Task: estimate the r²SCAN result for HfSn2SiO8 (Pmmm, no. 47).
Answer: effective mass of electrons 0.31 m_e

Q: What does PBEsol give for Ti3Si5C8 (P3m1) (on the lattice of Zr3Si5C8)?
A: The effective mass of electrons is 1.29 m_e.

Q: What does r²SCAN give for Sn4HfS4Se6 (P3m1, no. 156) (cell parameters taken from Sn4GeS4Se6)?
A: The effective mass of electrons is 0.44 m_e.

Task: estimate the r²SCAN result for Mg5TeSe4 (Immm, no. 71) ((100)-plane biaxial strain: +2%) (remark: doubtful).
Answer: effective mass of electrons 0.30 m_e

Q: What does PBEsol give for Pb5MgSe3S3 (P4/mmm, no. 123) (remark: doubtful: the gap is so narrow that the bands may be inverted)?
A: The effective mass of electrons is 0.21 m_e.

Task: estimate the r²SCAN+D3(BJ) result for SrIn2O4 (C2/m, no. 12).
Answer: effective mass of electrons 0.26 m_e

Q: What does r²SCAN+D3(BJ) give for C9H5N (P-1, no. 2) (P = 1 GPa) (remark: doubtful)?
A: The effective mass of electrons is 2.38 m_e.

Q: What does WC give for Cu2CdGeS4 (Aem2, no. 39)?
A: The effective mass of electrons is 0.11 m_e.

Task: estimate the PBEsol result for Ac2CrAlO6 (P4/mmm, no. 123) (remark: not the ground state).
Answer: effective mass of electrons 0.68 m_e

Task: estimate the LDA result for MgBi2O4 (C2/m, no. 12) (P = 6 GPa).
Answer: effective mass of electrons 0.78 m_e

Task: estimate the r²SCAN result for CaSb2O4 (I4/mmm, no. 139).
Answer: effective mass of electrons 0.32 m_e

Task: estimate the vdW-DF-C09 result for Ba2CPNIBr (Pm) (remark: doubtful).
Answer: effective mass of electrons 2.66 m_e

Task: estimate the rVV10 result for C14H14N4O6 (P-1, no. 2) (P = 2 GPa).
Answer: effective mass of electrons 3.33 m_e

Q: What does r²SCAN give for NaBiTi2O6 (R3, no. 146) ((0001)-plane biaxial strain: -1.2%)?
A: The effective mass of electrons is 1.40 m_e.

Task: estimate the LDA result for Al2Ti2O7 (C2/m, no. 12).
Answer: effective mass of electrons 1.61 m_e

Q: What does rVV10 give for C14H12N2O4 (P-1, no. 2) ((001)-plane biaxial strain: +1.6%) (remark: doubtful)?
A: The effective mass of electrons is 2.84 m_e.

Task: estimate the TASK result for Sb4TeSe3Cl4 (P3m1, no. 156).
Answer: effective mass of electrons 0.32 m_e

Q: What does r²SCAN+D3(BJ) give for C3Cl3N3 (C2/c, no. 15) (P = 2 GPa)?
A: The effective mass of electrons is 2.17 m_e.

Q: What does r²SCAN give for AlGa3S4Cl4 (Cm, no. 8)?
A: The effective mass of electrons is 0.45 m_e.

Q: What does rSCAN give for GaAl5P4As2 (Cm, no. 8) (remark: doubtful)?
A: The effective mass of electrons is 0.42 m_e.

Q: What does LDA give for KSbF6 (Fm-3m, no. 225)?
A: The effective mass of electrons is 1.05 m_e.

Q: What does r²SCAN give for ε-Bi2O3 ((001)-plane biaxial strain: -1.2%)?
A: The effective mass of electrons is 0.57 m_e.

Q: What does r²SCAN+D3(BJ) give for CO2 phase I (uniaxial strain ∥ [110]: +1.5%)?
A: The effective mass of electrons is 0.70 m_e.

Q: What does MGGAC give for YSeCl (Pmmn, no. 59) (cell parameters taken from YSCl)?
A: The effective mass of electrons is 0.68 m_e.